oxygen interstitial (O_i) in amorphous InGaZnO4, at a site where it rests at charge 0 as a peroxide ion, with O bonded to Ga at 2.04 Å, Zn at 2.16 Å, In at 2.27 Å, and O bonded to Ga at 2.06 Å, Ga at 2.15 Å, In at 2.42 Å
functional: HSE06 (relaxed in HSE06)
remark: a learned potential made the glass; not checked against measurements, and a related check on crystals missed; the RPA puts such levels lower in energy; one site in one model
transition level below conduction band (0/-2): 0.82 eV